Calculated properties

r2SCAN+rVV10 predicts that a free-standing (010) slab of polar orthorhombic (Pca21) HfO2 with 6 cation layers (polar along c, peroxide formed by adding 2 O to each face of the 26 Å² cell) (remark: not checked against measurements; rough) has a singlet-to-triplet excitation energy of 2.9 eV.

r2SCAN+rVV10 gives an isolated slab with 5 metal-atom layers built from bulk P42/nmc Hf0.5Zr0.5O2 in the (101) orientation (indices based on a 3.6 × 3.6 × 5.2 Å unit cell, alternating Hf/Zr layers, 1 extra O (peroxo) per 45 Å² on each side) (remark: not checked against measurements; rough) a singlet-to-triplet excitation energy of 3.3 eV.

r2SCAN+rVV10 gives an isolated slab with 6 metal-atom layers built from bulk P42/nmc ZrO2 in the (110) orientation (Miller indices based on a 3.6 × 3.6 × 5.2 Å unit cell, each surface carrying 1 extra O in peroxide form per 26 Å² cell) (remark: not checked against measurements; only metastable; rough) a singlet-to-triplet excitation energy of 3.9 eV.